{"formula": "ordered MoSe0.75S1.25", "sg": "Cm", "case": "neutral V_Mo (site 1 of 4), 24-atom supercell, elemental reference states", "xc": "PBE+D3(BJ)", "E_form [eV]": 5.57}
{"formula": "GeSiC2", "sg": "R3m", "case": "neutral Ge-on-C antisite (next to 1 Ge and 3 Si), 28-atom cell, from the pure elements", "xc": "SevenNet-l3i5 (machine-learned potential)", "E_form [eV]": 2.37}
{"formula": "PtCu3Al8", "sg": "C222", "case": "neutral Al-on-Cu antisite (site 2 of 3), 36-atom cell, from the pure elements", "xc": "PET-OMat-S (machine-learned potential)", "E_form [eV]": 0.63}
{"formula": "GeSi4C4Sn", "sg": "P3m1", "case": "neutral C vacancy (site 3 of 4), 30-atom cell, from the pure elements", "xc": "DFT (PBE)", "E_form [eV]": 2.80}
{"formula": "RuBr3", "sg": "P63/mcm", "case": "neutral H interstitial, 24-atom cell, Ru-rich", "xc": "PET-MAD-S 1.6 (machine-learned potential)", "remark": "doubtful: it includes the strain energy of another functional's geometry", "E_form [eV]": 0.70}
{"formula": "ordered Sn0.5Si0.5O2", "sg": "P-421m", "case": "neutral V_O (next to 2 Si and 1 Sn), 24-atom supercell, elemental reference states", "xc": "r2SCAN meta-GGA", "E_form [eV]": 4.63}
{"formula": "ordered InSe0.75S0.25", "sg": "P3m1", "case": "neutral V_In (site 2 of 4), 32-atom supercell, elemental reference states", "xc": "vdW-DF-cx", "remark": "doubtful: it includes the strain energy of another functional's geometry", "E_form [eV]": 2.29}
{"formula": "ZrSnSe4", "sg": "Imma", "case": "neutral Se vacancy (next to 2 Sn and 1 Zr), 24-atom cell, from the pure elements", "xc": "DFT (PBE)", "E_form [eV]": 0.48}
{"formula": "LiIO3", "sg": "P3", "case": "neutral F_i, 30-atom supercell, elemental reference states", "xc": "r2SCAN meta-GGA", "E_form [eV]": 0.48}
{"formula": "Al3AuLa", "sg": "I4mm", "case": "neutral Al_Au, 25-atom supercell, elemental reference states", "xc": "DFT (PBE)", "remark": "doubtful: it includes the strain energy of another functional's geometry", "E_form [eV]": 1.25}
{"formula": "ordered HfS0.5Se1.5", "sg": "P3m1", "case": "neutral V_Se (site 1 of 6), 36-atom supercell, elemental reference states", "xc": "PBE+D3(BJ)", "E_form [eV]": 3.54}
{"formula": "CdHgTe2", "sg": "Cm", "case": "neutral Cd vacancy (site 1 of 3), 36-atom cell, from the pure elements", "xc": "MACE-MPA-0+D3(BJ) (machine-learned potential)", "E_form [eV]": 1.14}